- CaMgSe2 (R-3m): WC me* 0.42 mₑ